tetragonal Au3Mn [I4/mmm, No. 139]; r2SCAN; Fermi-level DOS including spin-orbit effects: 0.28 per eV per atom
V4CoRh4 [I4/mmm]; r2SCAN; density of electronic states at ε_F: 0.89 per eV per atom
trigonal MoS2Se2Te2W2 [P3m1, No. 156]; r2SCAN+rVV10; mean Bader atomic volume of tungsten: 14.7 Å^3; mean Bader atomic volume of molybdenum: 13.9 Å^3; mean Bader atomic volume of tellurium: 28.8 Å^3; mean Bader atomic volume of selenium: 25.8 Å^3; mean Bader atomic volume of sulfur: 22.4 Å^3
tetragonal MnSe5Zn4 [I-4, No. 82]; r2SCAN+rVV10; m_e* (DOS): 0.18 m0; N_c at room temperature: 1.9e+18 cm⁻³; CB1–CB2 separation within the CBM spin channel: 0.62 eV; effective hole mass: 1.0 m0; m_dh*: 2.2 m0; hole effective density of states (Nv) at room temperature: 8.1e+19 cm⁻³
NbCu2Zn [P4/mmm]; r2SCAN; unsigned quadrupole coupling constant (QCC) of Cu: 0.913 MHz; maximum copper nuclear quadrupole resonance (NQR) frequency: 0.457 MHz; principal EFG component V_zz at the Zn site: -0.41 ×10²¹ V/m²; asymmetry parameter η of the Zn EFG tensor: 0.00; unsigned quadrupole coupling constant (QCC) of Zn: 1.21 MHz; maximum zinc nuclear quadrupole resonance (NQR) frequency: 0.363 MHz
KSeBr3 [P21/m]; r2SCAN+rVV10; 3p orbital population per K atom (occupied states): 6.0; VBM-referenced center of mass of the occupied K 3p partial DOS: -12.54 eV; 4p orbital population per Se atom (occupied states): 3.8; VBM-referenced center of mass of the occupied Se 4p partial DOS: -2.90 eV; 4p orbital population per Br atom (occupied states): 5.3; VBM-referenced center of mass of the occupied Br 4p partial DOS: -2.01 eV
Tutton salt Cs2Fe(SO4)2·6H2O; r2SCAN+U shifted to the HSE06 gap; long-wavelength index of refraction: 1.54; electronic contribution to the dielectric constant: 2.36; 589 nm refractive index: 1.55; double refraction at long wavelengths: 0.013; refractive-index anisotropy at 589 nm: 0.014; Abbe number V_d: 71; vs measured: refractive index 1.5 (monoclinic, at 589 nm, least principal value), size of the birefringence 0.0091 (monoclinic Tutton's salt, single crystal, at 589 nm)
tetragonal Ir2TaV [P4/mmm, No. 123]; r2SCAN; Fermi-level DOS including spin-orbit effects: 0.60 per eV per atom; cohesive energy including spin-orbit coupling: 6.88 eV per atom